Relaxed structures from a DFT study of SiH2CH3 adsorbed on Si-terminated PtSi(011) (axes b < a < c) precovered with 4.4 PF3 per nm²

They can include metastable forms and reference structures, such as a clean host or a free molecule. Learned potentials proposed many of the starting structures, and made any amorphous part.

A slab (CF21H5P7Pt48Si49), relaxed in rev-vdW-DF2 with the first 48 atoms held:
131
Lattice="13.2958 0 0 -5.9615 11.8844 0 0 0 25" pbc="T T F"
Si 6.135 1.099 6
Si 12.101 1.52 6
Si 1.321 4.07 6
Si 7.286 4.491 6
Si -3.494 7.041 6
Si 2.472 7.462 6
Si 4.988 10.012 6
Si -2.342 10.433 6
Pt 3.877 0.831 6.859
Pt 8.06 2.352 6.859
Pt -0.938 3.802 6.859
Pt 3.245 5.323 6.859
Pt 7.544 6.773 6.859
Pt -1.569 8.294 6.859
Pt 2.729 9.744 6.859
Pt 6.912 11.265 6.859
Pt 10.164 0.376 7.21
Pt 1.167 1.826 7.21
Pt 5.35 3.347 7.21
Pt 9.648 4.797 7.21
Pt 0.535 6.318 7.21
Pt 4.834 7.768 7.21
Pt -4.279 9.289 7.21
Pt 0.019 10.739 7.21
Si 7.906 0.108 8.069
Si 10.422 2.658 8.069
Si 3.091 3.079 8.069
Si 5.607 5.629 8.069
Si -1.723 6.051 8.069
Si 0.793 8.601 8.069
Si 6.758 9.022 8.069
Si -4.021 11.572 8.069
Si 4.608 0.151 9.099
Si 7.124 2.701 9.099
Si -0.206 3.122 9.099
Si 2.31 5.672 9.099
Si 8.275 6.093 9.099
Si -2.505 8.643 9.099
Si 3.461 9.065 9.099
Si 5.977 11.615 9.099
Pt 0.567 0.984 9.958
Pt 4.866 2.433 9.958
Pt 9.049 3.955 9.958
Pt 0.051 5.405 9.958
Pt 4.234 6.926 9.958
Pt 8.533 8.376 9.958
Pt -0.58 9.897 9.958
Pt 3.719 11.347 9.958
Pt 5.808 9.408 10.245
Pt -3.266 10.86 10.242
Pt 6.959 0.489 10.326
Pt 11.145 1.963 10.255
Pt 2.162 3.453 10.303
Pt 6.34 4.934 10.263
Pt -2.675 6.456 10.284
Pt 1.519 7.905 10.299
Si -1.923 4.279 11.006
Si 6.548 7.235 11.038
Si 2.921 1.28 11.093
Si 1.736 10.212 11.075
Si 7.81 10.541 11.104
Si 8.906 1.668 11.261
Si 4.105 4.638 11.259
Si -0.722 7.596 11.274
Si -0.394 1.144 12.234
Si 0.818 4.577 12.238
Si 4.413 10.573 12.241
Si 5.651 1.595 12.257
Si 8.108 4.103 12.295
Si 3.241 7.108 12.281
Si 9.278 7.551 12.251
Si -1.525 10.088 12.312
Pt 10.12 5.352 12.915
Pt 5.224 8.374 12.877
Pt 10.548 0.967 13.005
Pt 1.647 2.413 12.99
Pt -1.123 3.291 13.001
Pt 5.75 3.881 13.004
Pt -3.845 9.821 13.012
Pt 7.341 6.286 13.057
Pt 0.901 6.827 13.067
Pt 0.491 11.333 13.098
Pt 3.688 0.368 13.203
Pt 2.487 9.297 13.158
Pt 6.754 10.789 13.236
Pt 3.166 4.977 13.63
Pt 7.952 1.986 13.687
Pt -1.753 7.835 13.691
Si 1.399 0.146 13.975
Si 3.909 2.616 14.083
Si 7.341 8.524 14.124
Si 0.308 9.088 14.113
Si 10.094 3.25 14.229
Si -1.004 5.443 14.17
Si 2.84 11.548 14.171
Si 5.274 6.304 14.26
P -2.727 7.845 15.73
H 5.263 10.528 15.657
P 7.289 2.458 15.786
P 2.556 5.288 15.785
F 9.589 6.674 16.105
F 7.263 3.956 16.24
P -2.014 4.192 16.219
P 6.187 7.689 16.159
F -3.626 9.032 16.237
P 0.096 10.043 16.192
Si 4.112 11.325 16.178
P 1.339 0.52 16.285
F 5.869 2.024 16.318
F 1.286 4.553 16.336
F 2.242 6.729 16.327
H 10.554 0.833 16.425
F -1.062 2.947 16.514
F -1.327 10.539 16.62
F 0.919 11.314 16.589
F 1.763 1.925 16.811
F -0.066 0.358 16.94
F 3.575 4.837 16.898
F 4.775 7.814 16.927
F 8.125 1.871 16.986
F 6.875 6.54 17.013
F -1.788 7.769 16.991
F 6.809 8.891 17.078
F 10.107 3.872 17.277
F -1.296 5.172 17.292
F -3.791 11.504 17.255
F 0.466 9.157 17.433
H 3.05 9.583 17.651
C 3.503 10.573 17.788
H 2.798 11.232 18.31
H 4.392 10.439 18.425

A slab (CF21H5P7Pt48Si49), relaxed in rev-vdW-DF2 with the first 48 atoms held:
131
Lattice="13.2958 0 0 -5.9615 11.8844 0 0 0 25" pbc="T T F"
Si 6.135 1.099 6
Si 12.101 1.52 6
Si 1.321 4.07 6
Si 7.286 4.491 6
Si -3.494 7.041 6
Si 2.472 7.462 6
Si 4.988 10.012 6
Si -2.342 10.433 6
Pt 3.877 0.831 6.859
Pt 8.06 2.352 6.859
Pt -0.938 3.802 6.859
Pt 3.245 5.323 6.859
Pt 7.544 6.773 6.859
Pt -1.569 8.294 6.859
Pt 2.729 9.744 6.859
Pt 6.912 11.265 6.859
Pt 10.164 0.376 7.21
Pt 1.167 1.826 7.21
Pt 5.35 3.347 7.21
Pt 9.648 4.797 7.21
Pt 0.535 6.318 7.21
Pt 4.834 7.768 7.21
Pt -4.279 9.289 7.21
Pt 0.019 10.739 7.21
Si 7.906 0.108 8.069
Si 10.422 2.658 8.069
Si 3.091 3.079 8.069
Si 5.607 5.629 8.069
Si -1.723 6.051 8.069
Si 0.793 8.601 8.069
Si 6.758 9.022 8.069
Si -4.021 11.572 8.069
Si 4.608 0.151 9.099
Si 7.124 2.701 9.099
Si -0.206 3.122 9.099
Si 2.31 5.672 9.099
Si 8.275 6.093 9.099
Si -2.505 8.643 9.099
Si 3.461 9.065 9.099
Si 5.977 11.615 9.099
Pt 0.567 0.984 9.958
Pt 4.866 2.433 9.958
Pt 9.049 3.955 9.958
Pt 0.051 5.405 9.958
Pt 4.234 6.926 9.958
Pt 8.533 8.376 9.958
Pt -0.58 9.897 9.958
Pt 3.719 11.347 9.958
Pt 6.931 0.483 10.246
Pt 2.133 3.459 10.248
Pt 11.186 1.953 10.302
Pt 6.365 4.913 10.276
Pt -2.682 6.421 10.313
Pt 1.517 7.903 10.293
Pt 5.805 9.377 10.251
Pt -3.279 10.858 10.28
Si 2.849 1.303 11.024
Si 8.932 1.637 11.042
Si 1.738 10.213 11.04
Si -1.947 4.262 11.061
Si 4.14 4.597 11.109
Si 6.53 7.228 11.084
Si 7.769 10.569 11.113
Si -0.737 7.624 11.253
Si 0.736 4.575 12.23
Si -0.523 1.177 12.256
Si 5.512 1.641 12.285
Si 8.001 4.148 12.295
Si 3.26 7.084 12.283
Si 9.243 7.517 12.251
Si -1.58 10.034 12.3
Si 4.361 10.677 12.405
Pt 1.514 2.383 12.935
Pt 0.385 11.317 12.888
Pt 3.556 0.333 13.023
Pt 5.194 8.371 13.035
Pt 5.688 3.884 13.128
Pt 10.032 5.368 13.063
Pt 0.881 6.854 13.059
Pt 2.456 9.251 13.08
Pt -3.93 9.809 13.052
Pt 7.906 1.814 13.162
Pt -1.259 3.287 13.153
Pt 3.029 4.818 13.175
Pt 7.235 6.333 13.191
Pt 6.656 10.879 13.21
Pt -1.715 7.913 13.695
Si 9.787 3.043 13.958
Si -0.968 5.581 13.956
Si 7.434 8.647 13.95
Si 1.394 0.231 14.172
Pt 10.469 0.7 14.192
Si 3.694 2.577 14.158
Si 4.974 6.107 14.171
Si 0.378 9.229 14.262
Si 2.402 11.417 14.298
P -2.418 8.199 15.8
P 8.908 3.752 15.996
F 7.617 4.619 16.015
F 0.839 3.893 16.129
P -0.026 5.186 16.079
P 2.788 1.217 16.241
H 3.138 4.786 16.178
F 9.552 7.448 16.241
P 6.981 8.758 16.221
P 1.178 10.506 16.181
P 11.15 0.752 16.3
Si 4.299 5.682 16.427
F -2.724 9.603 16.414
F 4.14 0.404 16.461
F 5.565 9.313 16.589
F 0.949 6.241 16.697
F 12.516 0.106 16.752
F 7.023 0.066 16.883
F 9.806 4.625 16.933
F 11.396 2.169 16.992
F 8.485 2.624 16.994
H 5.378 4.816 16.99
F 6.926 7.418 17.041
F -1.513 7.633 16.966
F 2.376 9.847 17.007
H 3.145 7.757 17.234
F 7.876 9.62 17.161
F 0.042 9.922 17.189
F 1.945 0.355 17.32
F 3.014 2.411 17.295
F -0.932 4.916 17.323
F 10.238 0.133 17.425
C 3.785 6.986 17.675
H 4.641 7.473 18.155
H 3.208 6.469 18.459

A slab (CF21H5P7Pt48Si49), relaxed in rev-vdW-DF2 with the first 48 atoms held:
131
Lattice="13.2958 0 0 -5.9615 11.8844 0 0 0 25" pbc="T T F"
Si 6.135 1.099 6
Si 12.101 1.52 6
Si 1.321 4.07 6
Si 7.286 4.491 6
Si -3.494 7.041 6
Si 2.472 7.462 6
Si 4.988 10.012 6
Si -2.342 10.433 6
Pt 3.877 0.831 6.859
Pt 8.06 2.352 6.859
Pt -0.938 3.802 6.859
Pt 3.245 5.323 6.859
Pt 7.544 6.773 6.859
Pt -1.569 8.294 6.859
Pt 2.729 9.744 6.859
Pt 6.912 11.265 6.859
Pt 10.164 0.376 7.21
Pt 1.167 1.826 7.21
Pt 5.35 3.347 7.21
Pt 9.648 4.797 7.21
Pt 0.535 6.318 7.21
Pt 4.834 7.768 7.21
Pt -4.279 9.289 7.21
Pt 0.019 10.739 7.21
Si 7.906 0.108 8.069
Si 10.422 2.658 8.069
Si 3.091 3.079 8.069
Si 5.607 5.629 8.069
Si -1.723 6.051 8.069
Si 0.793 8.601 8.069
Si 6.758 9.022 8.069
Si -4.021 11.572 8.069
Si 4.608 0.151 9.099
Si 7.124 2.701 9.099
Si -0.206 3.122 9.099
Si 2.31 5.672 9.099
Si 8.275 6.093 9.099
Si -2.505 8.643 9.099
Si 3.461 9.065 9.099
Si 5.977 11.615 9.099
Pt 0.567 0.984 9.958
Pt 4.866 2.433 9.958
Pt 9.049 3.955 9.958
Pt 0.051 5.405 9.958
Pt 4.234 6.926 9.958
Pt 8.533 8.376 9.958
Pt -0.58 9.897 9.958
Pt 3.719 11.347 9.958
Pt 5.807 9.411 10.242
Pt -3.266 10.856 10.237
Pt 6.961 0.491 10.328
Pt 11.143 1.964 10.262
Pt 2.156 3.454 10.299
Pt 6.341 4.935 10.259
Pt -2.673 6.449 10.291
Pt 1.518 7.906 10.304
Si -1.922 4.277 11.03
Si 6.548 7.237 11.034
Si 2.914 1.283 11.063
Si 1.728 10.216 11.076
Si 7.812 10.535 11.096
Si 4.103 4.64 11.249
Si 8.91 1.668 11.27
Si -0.724 7.596 11.269
Si -0.397 1.145 12.236
Si 5.669 1.608 12.249
Si 0.809 4.563 12.243
Si 9.263 7.554 12.249
Si 4.399 10.584 12.241
Si 8.12 4.122 12.295
Si 3.223 7.106 12.281
Si -1.492 10.086 12.316
Pt 10.129 5.381 12.943
Pt 5.202 8.377 12.858
Pt 10.556 0.969 13.031
Pt 1.659 2.401 12.994
Pt -1.115 3.289 13.032
Pt 5.754 3.896 12.993
Pt -3.836 9.811 13.017
Pt 3.695 0.371 13.14
Pt 7.329 6.296 13.056
Pt 0.887 6.814 13.058
Pt 0.499 11.369 13.144
Pt 2.464 9.301 13.152
Pt 6.746 10.776 13.218
Pt 3.141 4.954 13.605
Pt 7.963 2.002 13.676
Pt -1.729 7.877 13.654
Si 1.404 0.119 13.909
Si 3.941 2.603 14.077
Si -1.023 5.455 14.199
Si 5.233 6.292 14.22
Si 7.29 8.525 14.154
Si 0.332 9.074 14.194
Si 2.844 11.552 14.172
Si 10.099 3.272 14.25
H 5.137 10.285 15.637
P -2.662 7.968 15.713
P 7.345 2.528 15.78
P 2.545 5.066 15.792
F 9.308 7.179 15.969
P -0.124 10.453 15.977
P 1.18 0.534 16.145
F -1.404 11.356 16.136
F 7.326 4.04 16.173
P 6.08 7.619 16.159
Si 4.034 11.122 16.194
F 1.461 4.052 16.31
P 11.159 4.242 16.296
F 5.944 2.117 16.375
F 1.97 6.382 16.426
F -3.102 9.333 16.365
F 0.966 11.446 16.52
H 10.589 0.55 16.575
F 0.026 1.484 16.564
F 2.379 1.188 16.902
F 3.661 4.759 16.859
F -1.825 7.423 16.925
F 4.636 7.684 16.88
F 8.236 2.002 16.97
F 6.759 6.453 16.995
F 11.176 2.83 17.055
F 9.937 4.907 17.067
F 6.65 8.789 17.139
F -5.077 11.197 17.064
F -1.005 4.826 17.293
F -0.292 9.652 17.336
H 2.693 9.396 17.443
C 3.281 10.287 17.699
H 4.117 9.958 18.334
H 2.657 10.98 18.278

A slab (F21P7Pt48Si48), relaxed in rev-vdW-DF2 with the first 48 atoms held:
124
Lattice="13.2958 0 0 -5.9615 11.8844 0 0 0 25" pbc="T T F"
Si 6.135 1.099 6
Si 12.101 1.52 6
Si 1.321 4.07 6
Si 7.286 4.491 6
Si -3.494 7.041 6
Si 2.472 7.462 6
Si 4.988 10.012 6
Si -2.342 10.433 6
Pt 3.877 0.831 6.859
Pt 8.06 2.352 6.859
Pt -0.938 3.802 6.859
Pt 3.245 5.323 6.859
Pt 7.544 6.773 6.859
Pt -1.569 8.294 6.859
Pt 2.729 9.744 6.859
Pt 6.912 11.265 6.859
Pt 10.164 0.376 7.21
Pt 1.167 1.826 7.21
Pt 5.35 3.347 7.21
Pt 9.648 4.797 7.21
Pt 0.535 6.318 7.21
Pt 4.834 7.768 7.21
Pt -4.279 9.289 7.21
Pt 0.019 10.739 7.21
Si 7.906 0.108 8.069
Si 10.422 2.658 8.069
Si 3.091 3.079 8.069
Si 5.607 5.629 8.069
Si -1.723 6.051 8.069
Si 0.793 8.601 8.069
Si 6.758 9.022 8.069
Si -4.021 11.572 8.069
Si 4.608 0.151 9.099
Si 7.124 2.701 9.099
Si -0.206 3.122 9.099
Si 2.31 5.672 9.099
Si 8.275 6.093 9.099
Si -2.505 8.643 9.099
Si 3.461 9.065 9.099
Si 5.977 11.615 9.099
Pt 0.567 0.984 9.958
Pt 4.866 2.433 9.958
Pt 9.049 3.955 9.958
Pt 0.051 5.405 9.958
Pt 4.234 6.926 9.958
Pt 8.533 8.376 9.958
Pt -0.58 9.897 9.958
Pt 3.719 11.347 9.958
Pt 5.813 9.407 10.244
Pt -3.261 10.851 10.247
Pt 6.961 0.521 10.288
Pt 11.134 1.957 10.294
Pt 2.156 3.45 10.299
Pt 6.341 4.93 10.255
Pt -2.665 6.463 10.289
Pt 1.514 7.899 10.288
Si -1.926 4.28 11.026
Si 6.558 7.231 11.035
Si 1.723 10.226 11.007
Si 2.904 1.279 11.075
Si 7.812 10.533 11.101
Si 8.92 1.646 11.308
Si 4.105 4.626 11.252
Si -0.712 7.594 11.301
Si -0.456 1.128 12.248
Si 5.628 1.612 12.24
Si 0.789 4.555 12.249
Si 4.403 10.555 12.249
Si 8.112 4.102 12.303
Si 3.239 7.043 12.29
Si 9.267 7.555 12.269
Si -1.529 10.065 12.308
Pt 10.121 5.391 12.921
Pt 5.225 8.337 12.857
Pt 0.472 11.335 12.941
Pt 1.618 2.379 12.984
Pt -1.155 3.282 13.034
Pt 5.74 3.886 12.987
Pt 2.471 9.229 12.999
Pt -3.855 9.802 13.03
Pt 7.333 6.283 13.06
Pt 0.888 6.796 13.073
Pt 3.663 0.361 13.158
Pt 10.511 0.888 13.155
Pt 6.729 10.749 13.22
Pt 3.126 4.91 13.624
Pt 7.955 1.989 13.687
Pt -1.649 7.94 13.686
Si 1.371 0.117 13.912
Si 3.946 2.569 14.125
Si -1.061 5.499 14.169
Si 5.227 6.257 14.214
Si 7.309 8.507 14.186
Si 2.639 11.426 14.166
Si 10.071 3.28 14.268
Si 0.463 9.226 14.291
P 7.273 2.359 15.82
P 2.436 4.977 15.785
P -2.295 8.446 15.792
P 1.055 0.41 16.16
F 6.691 3.757 16.23
F 1.256 4.02 16.197
P -2.21 4.44 16.209
P 6.064 7.574 16.168
F -2.362 9.967 16.192
P 1.661 10.315 16.215
F -3.689 7.99 16.35
F 6.162 1.437 16.441
F 1.916 6.3 16.432
F -0.253 1.122 16.597
F 2.541 9.074 16.659
F 9.776 5.109 16.824
F 8.354 2.242 16.947
F 3.468 4.547 16.886
F 7.102 6.668 16.948
F 2.123 1.221 16.954
F -1.394 7.949 16.973
F 6.243 8.95 16.991
F -4.981 10.991 17.006
F 11.221 3.094 17.065
F 4.767 7.192 17.053
F -1.214 5.219 17.224
F 2.408 11.38 17.181
F 0.437 10.202 17.251
